Within DFT (PBE), a free-standing 2D crystal of YInSe₂Cl₂ (remark: doubtful) is found to have an ionisation energy of 6.6 eV.